Computed values

HSE06 run on Ba6P2NSe [P21/c, no. 14] finished: calculated band gap = 0.00 eV
HSE06 run on Bi3MgZn2O8 [P-1, no. 2] finished: calculated band gap = 0.00 eV
HSE06 run on Sr2NiTaO6 [Fm-3m, no. 225] finished: calculated band gap = 0.00 eV
HSE06 run on Gd2(CN2)NI [Cmmm, no. 65] finished: calculated band gap = 2.63 eV
r²SCAN run on UCr5P3 [P21/m] finished: calculated band gap = 0.00 eV
r²SCAN+rVV10 run on BaAg2SiTe2Se2 [C2, no. 5] finished: calculated band gap = 0.39 eV
HSE06 run on ordered NiSe0.5S0.5 [I-42d, no. 122] finished: calculated band gap = 0.00 eV
HSE06 run on YAuS2 [Pnma, no. 62] finished: calculated band gap = 3.04 eV
HSE06 run on SrAu2Te2 [P-3m1] finished: calculated band gap = 0.00 eV
HSE06 run on Ba2Mn2Bi2O [P63/mmc, no. 194] finished: calculated band gap = 1.24 eV
HSE06 run on Rb3K2InCl6 [C2/m, no. 12] finished: calculated band gap = 4.25 eV
HSE06 run on FeTaSe3 [Cmc21] finished: calculated band gap = 0.08 eV
r²SCAN run on MoPd8Pt2 [P-1] finished: calculated band gap = 0.00 eV
HSE06 run on C2H3O7PU [P21/c, no. 14] finished: calculated band gap = 4.27 eV
HSE06 run on EuFe2Br8 [C2/m, no. 12] finished: calculated band gap = 1.25 eV
HSE06 run on CaPb2(BO3)2 [C2/m, no. 12] finished: calculated band gap = 3.36 eV
HSE06 run on C12H30I4N2 [C2/m, no. 12] finished: calculated band gap = 2.81 eV
HSE06 run on Ba(BrO3)2·H2O [C2/c, no. 15] finished: calculated band gap = 6.02 eV
HSE06 run on Rb2K3WO6 [C2/m] finished: calculated band gap = 0.69 eV
HSE06 run on NaSrCeF6 [P3] finished: calculated band gap = 4.84 eV
HSE06 run on HfNiSi [P63mc, no. 186] finished: calculated band gap = 0.00 eV
r²SCAN run on La10MgTi7O30 [P3, no. 143] finished: calculated band gap = 2.77 eV
HSE06 run on Ca2IrN2 [I4/mmm] finished: calculated band gap = 0.00 eV
HSE06 run on CdReO4I [C2/m, no. 12] finished: calculated band gap = 2.99 eV